We ran G0W0@ωB97X-D3(BJ)//ωB97X-D3(BJ) on gaseous Ta(NEt)Br3 (name: tribromo(ethylimido)tantalum) (remark: not checked against measurements) and found that its negative of the energy of occupied level 7 relative to vacuum, counted from the highest, degenerate levels grouped is 13.2 eV, its negative of the energy of occupied level 8 relative to vacuum, counted from the highest, degenerate levels grouped is 13.5 eV, its negative of the energy of occupied level 9 relative to vacuum, counted from the highest, degenerate levels grouped is 13.5 eV, its negative of the energy of occupied level 10 relative to vacuum, counted from the highest, degenerate levels grouped is 14.2 eV, its negative of the energy of occupied level 11 relative to vacuum, counted from the highest, degenerate levels grouped is 15.6 eV and its negative of the energy of occupied level 12 relative to vacuum, counted from the highest, degenerate levels grouped is 16.2 eV.
When gaseous CClBr3 (name: tribromochloromethane) is calculated with G0W0@ωB97X-D3(BJ)//ωB97X-D3(BJ), the negative of the energy of occupied level 7 relative to vacuum, counted from the highest, degenerate levels grouped is 19.9 eV.
When gaseous Rh(allyl)3 (name: tris(allyl)rhodium) is calculated with G0W0@ωB97X-D3(BJ)//ωB97X-D3(BJ) (remark: not checked against measurements), the negative of the energy of occupied level 7 relative to vacuum, counted from the highest, degenerate levels grouped is 10.8 eV, the negative of the energy of occupied level 8 relative to vacuum, counted from the highest, degenerate levels grouped is 12.2 eV, the negative of the energy of occupied level 9 relative to vacuum, counted from the highest, degenerate levels grouped is 12.9 eV, the negative of the energy of occupied level 10 relative to vacuum, counted from the highest, degenerate levels grouped is 13.2 eV, the negative of the energy of occupied level 11 relative to vacuum, counted from the highest, degenerate levels grouped is 13.5 eV and the negative of the energy of occupied level 12 relative to vacuum, counted from the highest, degenerate levels grouped is 14.5 eV.
When gaseous LuI3 (name: lutetium triiodide) is calculated with G0W0@ωB97X-D3(BJ)//ωB97X-D3(BJ) (remark: not checked against measurements), the negative of the energy of occupied level 7 relative to vacuum, counted from the highest, degenerate levels grouped is 37.4 eV.